Computed values

OSiO adsorbate on Ni-terminated δ-Ni2Si(100) (lattice axes b < a < c) | rev-vdW-DF2 | nearest surface Ni distance from adsorbate O 1.96 Å | nearest surface Ni distance from adsorbate Si 2.17 Å | shortest silicon-silicon bond from adsorbate to surface 2.58 Å | nearest surface Si distance from adsorbate O 1.75 Å | largest O-Si bond length inside the adsorbate 1.67 Å
COOH adsorbed on the Ni (111) facet | rev-vdW-DF2 | nearest surface Ni distance from adsorbate O 1.99 Å | nearest surface Ni distance from adsorbate C 1.85 Å | largest O-C bond length inside the adsorbate 1.34 Å | O–H bond length in the adsorbate 0.98 Å